Simulation summary

Nd5Ga3 (#140)
functional: DFT-r2SCAN
mean atoms-in-molecules (AIM) basin volume for Nd: 26.0 Å^3
mean atoms-in-molecules (AIM) basin volume for Ga: 32.1 Å^3

KEuGeS4 (#4)
functional: r²SCAN+rVV10
magnetic polarization J: 0.39 T
spin polarisation P(E_F): 95 %

Mg2Rh2Ge3 (#12)
functional: DFT-r2SCAN
L*: 74
colour parameter a*: -1
colour coordinate b*: 3
C*_ab: 3

Ti13Co2 (#2)
functional: DFT-r2SCAN
mean atomic volume: 16 Å^3/atom

RbSc3F10 (#51)
functional: DFT-r2SCAN
Pugh ratio (K/G): 1.35
longitudinal wave speed c_L: 5.11 km s⁻¹
transverse acoustic velocity: 3.12 km s⁻¹
Debye velocity: 3.44 km s⁻¹
characteristic Debye temperature Θ: 424 K
κ_L,min: 1.1 W/m-K

Ce5CmN6 (#12)
functional: DFT-r2SCAN
Drude plasma frequency: 2.90 eV
root-mean-square Fermi velocity: 2.39 ×10⁵ m/s
product of resistivity and mean free path: 19.7 ×10⁻¹⁶ Ω m²
min. plasma freq.: 2.82 eV
maximum plasma frequency: 2.95 eV
electrical resistivity times electron mean free path (ρ·λ) for transport along the best axis: 19.5 ×10⁻¹⁶ Ω m²

Np4PuS10 (#87)
functional: r²SCAN shifted to the HSE06 gap
RI (long-wavelength limit): 2.98
electronic part of the relative permittivity (ε_el): 8.89
589 nm refractive index: 3.49
long-wavelength birefringence: 0.008
refractive-index anisotropy at 589 nm: 0.103
E_onset (direct absorption, α = 1/μm): 1.77 eV

Rb3Cu2HgCl9 (#164)
functional: r²SCAN+U+rVV10
Cu spin moment magnitude (with SOC): 0.39 Bohr magnetons

Ni2Pt3Cu (#123)
functional: DFT-r2SCAN
bare intraband plasma frequency ħω_p: 6.45 eV
lowest principal unscreened plasma frequency: 5.83 eV
−Re(ε)/Im(ε) at a wavelength of 633 nm: 0.70
solar absorptance of an opaque sample: 28 %
daylight transmittance of a 10 nm film: 21 %
spectral width of the hyperbolic regime: 0.00 eV

BaSmFe2O5 (P4/mmm)
functional: r²SCAN+U
minimum iron–oxygen bond distance d_min: 2.00 angstrom
minimum samarium–oxygen bond distance d_min: 2.46 angstrom
minimum barium–oxygen bond distance d_min: 2.80 angstrom

BiGaTe (Pm)
functional: r²SCAN+rVV10
mean atoms-in-molecules (AIM) basin volume for Bi: 42.9 Å^3
mean atoms-in-molecules (AIM) basin volume for Ga: 20.2 Å^3
mean atoms-in-molecules (AIM) basin volume for Te: 41.1 Å^3

NaEr(PO4)F (#12)
functional: DFT-r2SCAN
remark: 4f levels left out
band gap pressure coefficient: 58.3 meV/GPa
calculated dE_g/d ln V: -7.09 eV
calculated dE_g^dir/d ln V: -7.54 eV
B: 122 GPa

Ba2Cu2In (#65)
functional: DFT-r2SCAN
interband ε_2 at 3 eV: 7.5
interband ε_2 at 5 eV: 3.1

Rh3Te4 (#12)
functional: DFT-r2SCAN
L*: 76
colour parameter a*: 2
colour coordinate b*: 4
C*_ab: 5

TlAg2AsS4 (#23)
functional: r²SCAN shifted to the HSE06 gap
RI (long-wavelength limit): 2.57
electronic part of the relative permittivity (ε_el): 6.59
589 nm refractive index: 2.79
long-wavelength birefringence: 0.135
refractive-index anisotropy at 589 nm: 0.156
E_onset (direct absorption, α = 1/μm): 2.47 eV

CaAu4Zn2 (I4/mmm)
functional: DFT-r2SCAN
occupation n_5d per Au atom: 9.8
DOS-weighted average of E − E_F over occupied Au 5d states: -4.80 eV
occupation n_3d per Zn atom: 10
DOS-weighted average of E − E_F over occupied Zn 3d states: -7.68 eV